Simulation summary

an extra C atom in amorphous W2C, mean over cells, no tunneling; RPBE + harmonic transition-state theory on rescaled r2SCAN geometries and vibrations (remark: not checked against measurements; an unconverged hop may be higher; mostly host atoms move at a saddle, so the prefactor is poor; exchange with the host's own atoms wasn't searched, and may be easier; for H in metallic glasses such barriers are mostly above the measured ones; a learned potential made the glass; may be off by several orders of magnitude); common logarithm of the diffusion coefficient D (m² s⁻¹) at 25 °C: -46.4; common logarithm of the diffusion coefficient D (m² s⁻¹) at 100 °C: -38.4; common logarithm of the diffusion coefficient D (m² s⁻¹) at 400 °C: -24.1
MoC (P-6m2), F hopping between interstitial positions, migration through the C site with F kicking out its occupant, direction of minimum diffusivity, (001) in-plane; PBEsol + harmonic transition-state theory on rescaled r2SCAN geometries and vibrations (remark: not checked against measurements; most of the impurity would be trapped at vacancies, so a measured diffusivity would be lower); log₁₀[D(100 °C)/(m² s⁻¹)]: -42.2; log₁₀[D(400 °C)/(m² s⁻¹)]: -26.4; log₁₀[D(800 °C)/(m² s⁻¹)]: -19.1; Arrhenius activation energy Ea of diffusion at 400 °C: 2.62 eV; log₁₀ of the diffusivity prefactor in m²/s at 400 °C: -6.8
Ni3Al (Pm-3m), P migration by the interstitial mechanism, on the way P takes a site of Ni and pushes that atom out; r2SCAN + harmonic transition-state theory (remark: not checked against measurements; run without spin, though r2SCAN would give the crystal moments; most of the impurity would be trapped at vacancies, so a measured diffusivity would be lower); log₁₀[D(100 °C)/(m² s⁻¹)]: -28.8; log₁₀[D(400 °C)/(m² s⁻¹)]: -18.4; log₁₀[D(800 °C)/(m² s⁻¹)]: -13.6; Arrhenius activation energy Ea of diffusion at 400 °C: 1.73 eV; log₁₀ of the diffusivity prefactor in m²/s at 400 °C: -5.5
Ti2N (P4_2/mnm), S hopping between interstitial positions, kick-out configuration with S in place of N at the energy minimum, transport along the fastest axis [001]; RPBE + harmonic transition-state theory on rescaled r2SCAN geometries and vibrations (remark: not checked against measurements; the lowest interstitial has a host atom off its site, which may take a high barrier to reach; in the undisturbed crystal it would dissolve less, bind to vacancies more strongly and perhaps move faster; one saddle of the network is mostly a move of host atoms, with an assumed prefactor; reaching this path from the most stable site may cost more); log₁₀[D(100 °C)/(m² s⁻¹)]: -15.9; log₁₀[D(400 °C)/(m² s⁻¹)]: -12.0; log₁₀[D(800 °C)/(m² s⁻¹)]: -10.2; Arrhenius activation energy Ea of diffusion at 400 °C: 0.65 eV; log₁₀ of the diffusivity prefactor in m²/s at 400 °C: -7.2
NbSi2 (P6222), H migration by the interstitial mechanism, no tunneling, in the fastest direction, along [001]; r2SCAN + harmonic transition-state theory (remark: not checked against measurements); log₁₀[D(100 °C)/(m² s⁻¹)]: -12.6; log₁₀[D(400 °C)/(m² s⁻¹)]: -9.5; log₁₀[D(800 °C)/(m² s⁻¹)]: -8.0; Arrhenius activation energy Ea of diffusion at 400 °C: 0.53 eV; log₁₀ of the diffusivity prefactor in m²/s at 400 °C: -5.5
IrSi (Pnma), S hopping between interstitial positions, S kicks out Si and occupies its site during migration, slowest axis ∥ [010]; RPBE + harmonic transition-state theory on rescaled r2SCAN geometries and vibrations (remark: not checked against measurements; one saddle of the network is mostly a move of host atoms, with an assumed prefactor; most of the impurity would be trapped at vacancies, so a measured diffusivity would be lower); log₁₀[D(100 °C)/(m² s⁻¹)]: -28.5; log₁₀[D(400 °C)/(m² s⁻¹)]: -18.6; log₁₀[D(800 °C)/(m² s⁻¹)]: -14.0; Arrhenius activation energy Ea of diffusion at 400 °C: 1.65 eV; log₁₀ of the diffusivity prefactor in m²/s at 400 °C: -6.2
HfN (Fm-3m), He hopping between interstitial positions; r2SCAN+rVV10 + harmonic transition-state theory on rescaled r2SCAN geometries and vibrations (remark: not checked against measurements; most of the impurity would be trapped at vacancies, so a measured diffusivity would be lower); log₁₀[D(100 °C)/(m² s⁻¹)]: -21.5; log₁₀[D(400 °C)/(m² s⁻¹)]: -14.7; log₁₀[D(800 °C)/(m² s⁻¹)]: -11.5; Arrhenius activation energy Ea of diffusion at 400 °C: 1.14 eV; log₁₀ of the diffusivity prefactor in m²/s at 400 °C: -6.2
TiTaN2 (I41/amd), O migration by the interstitial mechanism, on the way O takes a site of N and pushes that atom out, in the fastest direction, along [001]; r2SCAN+rVV10 + harmonic transition-state theory on rescaled r2SCAN geometries and vibrations (remark: not checked against measurements; the real crystal is probably full of vacancies, unlike this ideal one; one saddle of the network is mostly a move of host atoms, with an assumed prefactor; most of the impurity would be trapped at vacancies, so a measured diffusivity would be lower); log₁₀[D(100 °C)/(m² s⁻¹)]: -21.1; log₁₀[D(400 °C)/(m² s⁻¹)]: -14.6; log₁₀[D(800 °C)/(m² s⁻¹)]: -11.6; Arrhenius activation energy Ea of diffusion at 400 °C: 1.08 eV; log₁₀ of the diffusivity prefactor in m²/s at 400 °C: -6.5
RuO2 (P42/mnm), S migration by the interstitial mechanism, in the slowest direction, nearly isotropic; r2SCAN + harmonic transition-state theory (remark: not checked against measurements; run without spin, though r2SCAN would give the crystal moments; a lower path may have been missed; most of the impurity would be trapped at vacancies, so a measured diffusivity would be lower); log₁₀[D(100 °C)/(m² s⁻¹)]: -29.2; log₁₀[D(400 °C)/(m² s⁻¹)]: -19.0; log₁₀[D(800 °C)/(m² s⁻¹)]: -14.2; Arrhenius activation energy Ea of diffusion at 400 °C: 1.71 eV; log₁₀ of the diffusivity prefactor in m²/s at 400 °C: -6.2
TiSi2 (Cmcm), B hopping between interstitial positions, B kicks out Si and occupies its site during migration, slowest axis ∥ [010]; RPBE + harmonic transition-state theory on rescaled r2SCAN geometries and vibrations (remark: not checked against measurements; one hop wasn't confirmed by a DFT saddle, so a barrier may be higher; most of the impurity would be trapped at vacancies, so a measured diffusivity would be lower; reaching this path from the most stable site may cost more); log₁₀[D(100 °C)/(m² s⁻¹)]: -25.5; log₁₀[D(400 °C)/(m² s⁻¹)]: -16.4; log₁₀[D(800 °C)/(m² s⁻¹)]: -12.2; Arrhenius activation energy Ea of diffusion at 400 °C: 1.51 eV; log₁₀ of the diffusivity prefactor in m²/s at 400 °C: -5.1
NiSi (Pnma), C hopping between interstitial positions, along [100], the fastest diffusion direction; RPBE + harmonic transition-state theory on rescaled r2SCAN geometries and vibrations (remark: not checked against measurements; one hop wasn't confirmed by a DFT saddle, so a barrier may be higher; reaching this path from the most stable site may cost more); log₁₀[D(100 °C)/(m² s⁻¹)]: -17.7; log₁₀[D(400 °C)/(m² s⁻¹)]: -12.6; log₁₀[D(800 °C)/(m² s⁻¹)]: -10.3; Arrhenius activation energy Ea of diffusion at 400 °C: 0.83 eV; log₁₀ of the diffusivity prefactor in m²/s at 400 °C: -6.4
WSi2 (I4/mmm), C migration by the interstitial mechanism, in the fastest direction, within the (001) plane; r2SCAN + harmonic transition-state theory (remark: not checked against measurements; most of the impurity would be trapped at vacancies, so a measured diffusivity would be lower); log₁₀[D(100 °C)/(m² s⁻¹)]: -17.6; log₁₀[D(400 °C)/(m² s⁻¹)]: -12.8; log₁₀[D(800 °C)/(m² s⁻¹)]: -10.6; Arrhenius activation energy Ea of diffusion at 400 °C: 0.80 eV; log₁₀ of the diffusivity prefactor in m²/s at 400 °C: -6.8
Ta (P4_2/mnm), C hopping between interstitial positions, highest-D direction, nearly independent of orientation; r2SCAN + harmonic transition-state theory (remark: this method missed its lab check on diffusivities); log₁₀[D(100 °C)/(m² s⁻¹)]: -19.9; log₁₀[D(400 °C)/(m² s⁻¹)]: -13.6; log₁₀[D(800 °C)/(m² s⁻¹)]: -10.7; Arrhenius activation energy Ea of diffusion at 400 °C: 1.04 eV; log₁₀ of the diffusivity prefactor in m²/s at 400 °C: -5.8
CoSi (P213), Cl migration by the interstitial mechanism; r2SCAN + harmonic transition-state theory (remark: not checked against measurements; the small cell strains the interstitial, raising its energy; the small cell strains the saddle, raising its energy; one saddle of the network is mostly a move of host atoms, with an assumed prefactor; an unconverged hop may be higher; a lower path may have been missed; most of the impurity would be trapped at vacancies, so a measured diffusivity would be lower); log₁₀[D(100 °C)/(m² s⁻¹)]: -16.5; log₁₀[D(400 °C)/(m² s⁻¹)]: -12.5; log₁₀[D(800 °C)/(m² s⁻¹)]: -10.7; Arrhenius activation energy Ea of diffusion at 400 °C: 0.66 eV; log₁₀ of the diffusivity prefactor in m²/s at 400 °C: -7.5
Co (P6_3/mmc), C hopping between interstitial positions, spin-polarized (FM), slow axis, [001]; RPBE + harmonic transition-state theory (remark: this method missed its lab check on diffusivities); log₁₀[D(100 °C)/(m² s⁻¹)]: -27.4; log₁₀[D(400 °C)/(m² s⁻¹)]: -17.9; log₁₀[D(800 °C)/(m² s⁻¹)]: -13.5; Arrhenius activation energy Ea of diffusion at 400 °C: 1.59 eV; log₁₀ of the diffusivity prefactor in m²/s at 400 °C: -6.0
TiAlN2 (I4_1/amd), Cl hopping between interstitial positions, kick-out configuration with Cl in place of N at the energy minimum, transport in the fastest direction, lying within the (001) plane; r2SCAN+rVV10 + harmonic transition-state theory on rescaled r2SCAN geometries and vibrations (remark: not checked against measurements; the small cell strains the interstitial, raising its energy; the small cell strains the saddle, raising its energy; a lower path may have been missed; most of the impurity would be trapped at vacancies, so a measured diffusivity would be lower); log₁₀[D(100 °C)/(m² s⁻¹)]: -56.4; log₁₀[D(400 °C)/(m² s⁻¹)]: -34.6; log₁₀[D(800 °C)/(m² s⁻¹)]: -24.5; Arrhenius activation energy Ea of diffusion at 400 °C: 3.62 eV; log₁₀ of the diffusivity prefactor in m²/s at 400 °C: -7.5